{"compound": "Sc2SbTe", "space_group": "R-3m, #166", "system": "Mo_Sc center, substituted fraction x = 1/14", "method": "HSE06", "density of electronic states g(E) within roughly 0.4 eV on either side of the Fermi level [states/eV per atom]": 0.359}
{"compound": "AuZn5", "space_group": "P-62m, #189", "method": "HSE06", "density of electronic states g(E) within roughly 0.4 eV on either side of the Fermi level [states/eV per atom]": 0.153, "G_Hill [GPa]": 52.12, "VRH Young's modulus [GPa]": 132.4, "C11 [GPa]": 161.2, "C12 [GPa]": 51.67, "C13 [GPa]": 73.34}
{"compound": "TiTa5W6", "space_group": "C2/m", "system": "neutral W vacancy (next to 6 Ta and 2 Ti), 24-atom cell", "method": "PBEsol", "density of electronic states g(E) within roughly 0.4 eV on either side of the Fermi level [states/eV per atom]": 0.967}
{"compound": "ordered Sr0.5Ca0.5Bi3", "space_group": "P4/mmm, #123", "system": "Cd_Bi center (next to 8 Bi and 4 Sr), substituted fraction x = 1/24", "method": "AM05", "remark": "doubtful", "density of electronic states g(E) within roughly 0.4 eV on either side of the Fermi level [states/eV per atom]": 0.519}
{"compound": "Rb2NaHgF6", "space_group": "Fm-3m, #225", "system": "O_F center, substituted fraction x = 1/24", "method": "PBEsol", "density of electronic states g(E) within roughly 0.4 eV on either side of the Fermi level [states/eV per atom]": 0.520}
{"compound": "Ti5Ru4Ga", "space_group": "P4/mmm, #123", "system": "V_Ru (q = 0) center (site 1 of 2), 40 atoms/cell", "method": "HSE06", "density of electronic states g(E) within roughly 0.4 eV on either side of the Fermi level [states/eV per atom]": 0.337}
{"compound": "Y8Si3Te4Se", "space_group": "R-3m, #166", "method": "HSE06", "density of electronic states g(E) within roughly 0.4 eV on either side of the Fermi level [states/eV per atom]": 0.244}
{"compound": "Mo3Ni", "space_group": "Pm-3n, #223", "system": "Pd_Ni center, substituted fraction x = 1/8", "method": "r2SCAN", "density of electronic states g(E) within roughly 0.4 eV on either side of the Fermi level [states/eV per atom]": 1.039}
{"compound": "Zr3Zn3N", "space_group": "Fd-3m, #227", "system": "Ta_Zr center, substituted fraction x = 1/12", "method": "WC", "density of electronic states g(E) within roughly 0.4 eV on either side of the Fermi level [states/eV per atom]": 0.649}
{"compound": "Ti4C3S", "space_group": "P63/mmc", "system": "F substituting for C (site 2 of 2), 16.7% F", "method": "PBEsol", "density of electronic states g(E) within roughly 0.4 eV on either side of the Fermi level [states/eV per atom]": 0.417}
{"compound": "V3W3Mo", "space_group": "P-1", "system": "Re substituting for Mo, 1 in 4", "method": "LDA", "density of electronic states g(E) within roughly 0.4 eV on either side of the Fermi level [states/eV per atom]": 0.692}
{"compound": "ordered In0.875Al0.125", "space_group": "Fm-3m, #225", "method": "PBEsol", "remark": "doubtful", "density of electronic states g(E) within roughly 0.4 eV on either side of the Fermi level [states/eV per atom]": 0.569}
{"compound": "Pd5HgP", "space_group": "P4/mmm, #123", "system": "Zn_Hg center, substituted fraction x = 1/4", "method": "MS2", "density of electronic states g(E) within roughly 0.4 eV on either side of the Fermi level [states/eV per atom]": 0.454}
{"compound": "SrCuAs", "space_group": "I41md, #109", "method": "PBEsol", "density of electronic states g(E) within roughly 0.4 eV on either side of the Fermi level [states/eV per atom]": 0.252}
{"compound": "Ta4VN5", "space_group": "P-6m2, #187", "system": "neutral vanadium on the Ta site (site 2 of 2), 40 atoms/cell", "method": "r²SCAN+D3(BJ)", "density of electronic states g(E) within roughly 0.4 eV on either side of the Fermi level [states/eV per atom]": 0.083}
{"compound": "Mo3B2", "space_group": "P4/mbm", "method": "optB88-vdW", "density of electronic states g(E) within roughly 0.4 eV on either side of the Fermi level [states/eV per atom]": 0.529}